r²SCAN run on zirconium titanium hafnium sulfide (ZrTiHf₄S₁₂), two-dimensional crystal (remark: doubtful: it includes the strain energy of another functional's geometry) finished: energy of mixing from ZrHf2S6 and TiHf2S6 as such sheets = 2.272 meV/atom